Simulation summary

At the r²SCAN level, an O atom (bonded to 1 In and 2 Zn; 3.38 Å from the defect) at an O vacancy holding one H (charge -1; as H on metal; the missing O was bonded to 2 In and 1 Zn; nearest metals In at 2.1 Å, In at 2.1 Å, Zn at 2.2 Å, Zn at 2.7 Å and Zn at 3.6 Å) in amorphous InGaZnO4 with a low mass density of 4.75 g cm⁻³ (remark: not checked against measurements; a learned potential made the glass; metals trap two of the electrons, and in HSE06 such forms are almost never as stable as charge +1; without the cell's charged background, about 0.2 eV higher per unit of positive charge; with the core hole its sign may differ) shows an initial-state O 1s binding-energy shift (relative to its element's mean in the defect-free film) of -0.14 eV and an initial-state O 1s binding-energy shift (relative to the same atom without the defect) of 0.30 eV.